Formula, Symmetry, System, Theory, Calculated band gap [eV]
RuCuAl, F-43m, -3% biaxial strain in the (111) plane, DFT-PBE, 0.00